Simulation summary

VSCl (Pmmn) by HSE06 hybrid DFT → computed band-gap energy 1.79 eV
LaNiIr (Imma, orthorhombic) by r2SCAN meta-GGA → computed band-gap energy 0.00 eV
InS (R-3m, rhombohedral) by HSE06 hybrid DFT → computed band-gap energy 1.60 eV; vs experiment: InS (orthorhombic, Pnnm): band gap = 1.9 eV
ScSb₃Se₆ (P2₁/m, monoclinic) by G0W0 with spin-orbit coupling → computed band-gap energy 0.89 eV
Sn3GeO8 (Immm) by evGW0 → computed band-gap energy 3.61 eV
Sr2PoO (P4/nmm) by HSE06 hybrid DFT → computed band-gap energy 2.63 eV
chalcopyrite CdGeP₂, no spin by r2SCANh → computed band-gap energy 1.79 eV; vs experiment: CdGeP2 (chalcopyrite, I-42d): band gap = 1.8 eV (298 K)
VCu₃Si₈P₁₂ (P1, triclinic) by r2SCAN meta-GGA → computed band-gap energy 0.12 eV
Sr₃TaO₆ (P2₁/c, monoclinic) by HSE06 hybrid DFT → computed band-gap energy 0.33 eV
TlAsSe₃ (P2₁, monoclinic) by HSE06+D3 → computed band-gap energy 1.61 eV
CuMg₂GaS₄ (I-42m, tetragonal) by DD-r2SCANH with spin-orbit coupling → computed band-gap energy 3.49 eV
CuGeAsSe (R3m, rhombohedral) by TASK → computed band-gap energy 0.00 eV
VSi23O48 (P1) by HSE06 hybrid DFT → computed band-gap energy 3.10 eV
Ca₄As₃ (Pbam, orthorhombic) by r2SCAN+rVV10 → computed band-gap energy 0.75 eV
thortveitite-type Mg2As2O7 (C2/m) by HSE06 hybrid DFT → computed band-gap energy 5.52 eV
ordered SbTe₀.₅S₂.₅ (Cmcm, orthorhombic) by HSE06 hybrid DFT → computed band-gap energy 0.74 eV
CdI2-type HfS₂ by HSE06 hybrid DFT → computed band-gap energy 1.86 eV; vs experiment: band gap = 1.96 eV (n-type)
Bi₁₅AlO₂₄ (P1, triclinic) by r2SCANh → computed band-gap energy 3.28 eV
ordered Hg₀.₂₅Cd₀.₇₅Te (P-4m2, tetragonal) by HSE06 hybrid DFT → computed band-gap energy 1.11 eV; vs experiment: Hg0.25Cd0.75Te (alloy, F-43m): optical gap = 1.03 eV (film, electrodeposited, annealed at 300 C, optical absorption)
LiNdSn₂O₆ (Pmc2₁, orthorhombic) by HSE06 hybrid DFT (remark: 4f levels left out) → computed band-gap energy 4.06 eV
Cu₂₄CrSn₃W₄S₃₂ (I-42m, tetragonal) by r2SCAN meta-GGA → computed band-gap energy 0.12 eV
Tl₂Sn₂S₃ (C2/c, monoclinic) by HSE06 hybrid DFT → computed band-gap energy 1.08 eV
orthorhombic LaBO₃ by r2SCAN meta-GGA → computed band-gap energy 5.25 eV
Hf₂Zn₃ (Cmcm, orthorhombic) by r2SCAN meta-GGA → computed band-gap energy 0.00 eV